r2SCAN gives FeCoNi2P2 (P21/m) a total magnetic moment per atom of 0.20 μ_B/atom.
PBE (216 sites) predicts that diamond NV⁻ (cap Ge, side Ge, ε = (+1, +0.5, 0)%) has a spin-Hamiltonian parameter D of 2219 MHz and an anisotropic HFCC b of ¹³C at C1 of 23.6 MHz.
r2SCAN gives VMo3S7 (R3) (remark: the magnetic order is undecided) a maximum magnetic moment on an individual atom of 2.28 Bohr magnetons, a saturation magnetization of 0.00 T and an energy by which FM order is favored over the best competing order of -1 meV per magnetic atom.
r2SCAN+rVV10 predicts that CaCdN (P4/nmm, #129) (spin polarisation off) has an E<sub>f</sub> of -0.57 eV per atom.
r2SCAN+rVV10 gives the O<sub>4</sub>Rb<sub>2</sub>Zn<sub>3</sub>(001) surface (Ibam, #72) (same facet, different termination) (remark: may be polar) a surface formation energy of 1.71 J/m^2.
r2SCAN predicts that C<sub>2</sub>ClGd<sub>2</sub>Zr (P-3m1, #164) has an average volume per atom of 17.5 A^3/atom.
r2SCAN gives ZnF2 (Fm-3m) an E<sub>f</sub> of -2.46 eV per atom. As measured, ZnF2 (P42/mnm) has a formation enthalpy of -764.4 kJ/mol (298 K, fluorine bomb calorimetry).
HSE06 gives beta-hafnium nitride bromide (R-3m, #166) a calculated bandgap energy of 2.82 eV.
PBE predicts that InNbS2 (P-6m2) has a mass per unit volume of 5.28 g/cc, an E<sub>hull</sub> (compound itself excluded from the hull) of -7 meV per atom, an E<sub>coh</sub> of 4.77 eV per atom and a N(E<sub>F</sub>) of 0.41 per eV per atom.
PBE gives BIrLi (Fddd, #70) an E<sub>f</sub> of -0.52 eV per atom.
r2SCAN+rVV10 predicts that CuInS<sub>4</sub>Sn thiospinel (Imma, #74) has an average volume per atom of 20.5 A^3/atom.
r2SCAN gives CaAuAl2 (Cmcm) an average volume per atom of 20.1 A^3/atom.